Computed values

According to DFT (r2SCAN), YIr2CuB [P4/mmm] has an electrons per atom (filled shells, Y 4d) of 2.0, a band centre from the Fermi level (filled shells, Y 4d) of -3.64 eV, an electrons per atom (filled shells, Ir 5d) of 8.0, a band centre from the Fermi level (filled shells, Ir 5d) of -3.40 eV, an electrons per atom (filled shells, Cu 3d) of 9.7 and a band centre from the Fermi level (filled shells, Cu 3d) of -3.68 eV.

According to DFT (r2SCAN), Ba6Mg15In8 [Fm-3m] has an electrons per atom (filled shells, Ba 5p) of 6.0, a band centre from the Fermi level (filled shells, Ba 5p) of -14.00 eV, an electrons per atom (filled shells, In 5s) of 1.7, a band centre from the Fermi level (filled shells, In 5s) of -5.24 eV, an electrons per atom (filled shells, In 5p) of 3.1 and a band centre from the Fermi level (filled shells, In 5p) of -1.98 eV.

At the DFT (r2SCAN) level, Gd2VO4(AsO4) [I-4m2] shows an electrons per atom (filled shells, Gd 5d) of 1.1, a band centre from the valence band top (filled shells, Gd 5d) of -2.51 eV, an electrons per atom (filled shells, Gd 4f) of 7.1, a band centre from the valence band top (filled shells, Gd 4f) of -1.86 eV, an electrons per atom (filled shells, V 3d) of 2.9 and a band centre from the valence band top (filled shells, V 3d) of -2.93 eV.

According to r2SCAN+U, NpO2Cl2 [Pnma] has an electrons per atom (filled shells, Cl 3p) of 5.3 and a band centre from the valence band top (filled shells, Cl 3p) of -1.17 eV.